Simulation summary

Q: What does HSE06@PBE give for AuLiS (Fddd, no. 70) (+2% equibiaxial strain in (100))?
A: The computed direct gap Eg,dir is 2.131 eV.

Q: What does r2SCAN give for AuGeNi₂ (Fm3̄m, no. 225) (at 3 GPa)?
A: The N(E) within ~0.2 eV of EF is 0.514 states/eV per atom and the Fermi velocity averaged over the Fermi surface is 6.542 10⁵ m/s.

As measured, unstrained CuO (tenorite, C2/c) has a density of 6.4 g/cm³.
Task: estimate the PBE result for cupric oxide (P4₂/mmc, no. 131) (-0.75% equibiaxial strain in (001)).
Answer: lattice parameter a 2.935 Å, cell parameter along the c axis 5.209 Å, theoretical density 5.887 g cm⁻³, average distance from each atom to its closest neighbor 1.962 Å, shortest bond length from Cu to its first coordination sphere 1.962 Å and longest center-to-vertex distance in the Cu coordination polyhedron 1.962 Å

Q: What does HSE06 give for Ni₃Pd₃Rb₄S₈ (C2, no. 5) (+2% biaxial strain in (001), no Poisson relaxation)?
A: The computed direct gap Eg,dir is 2.458 eV.

Task: estimate the PBE result for AsMnMo₄ (P4/mcc, no. 124).
Answer: atomic volume 15.0 Å^3/atom

Task: estimate the PBE result for Co₃GePdSi₃ (R3, no. 146) (+1% equibiaxial strain in (0001)).
Answer: atomic volume 12.3 Å^3/atom

Task: estimate the PBE result for a two-dimensional (2D) nanosheet of Hf₃S₅Te (biaxial strain ε∥ = +6%) (remark: without LO-TO splitting).
Answer: highest optical phonon frequency at Γ 294 cm-1

Task: estimate the LDA result for HfSeTe (P6̄m2, no. 187).
Answer: computed band gap Eg 0.00 eV

Task: estimate the MACE-MPA-0 (machine-learned potential) result for Ge₂O₈SiSn (C2/m, no. 12) (ordered C2/m structure with 33% unlike-atom pairs).
Answer: atomic volume 10.0 Å^3/atom

Q: What does PBE give for CdO₄Zn₃ (P3m1, no. 156)?
A: The lattice parameter a is 3.347 Å, the cell parameter along the c axis is 11.02 Å, the theoretical density is 5.788 g cm⁻³ and the average distance from each atom to its closest neighbor is 2.013 Å.

Q: What does PBEsol give for AlGa₂InP₄ (Amm2, no. 38) (-2% equibiaxial strain in (100))?
A: The min. optical phonon freq. at Γ (imag. as negative) is 56.70 cm-1.

Task: estimate the PBEsol result for AsCu₃Se₃ (R3c, no. 161).
Answer: computed direct gap Eg,dir 0.668 eV

Q: What does PET-OMat-S (machine-learned potential) give for C₅Hf₃Zr₂ (C2/m, no. 12) (ε_[001] = +1.6%, uniaxial)?
A: The strain energy Es is 3.781 meV atom⁻¹ and the σ_uniaxial (tensile > 0) is 5.995 GPa.

Task: estimate the PBE result for GeO₂Sn (Imma, no. 74) (remark: doubtful).
Answer: reciprocal of the direction-averaged inverse hole effective mass 1.277 mₑ

Task: estimate the r2SCAN result for N₄Nb₃Zr (C2/m, no. 12).
Answer: average Nb-site bond length (6 nearest neighbors) 2.240 Å

Q: What does PBE give for Ga₃InN₄ (Pm3̄m, no. 221)?
A: The theoretical density is 7.340 g cm⁻³, the average distance from each atom to its closest neighbor is 2.207 Å, the lattice parameter a is 4.414 Å and the average In-site bond length (6 nearest neighbors) is 2.207 Å.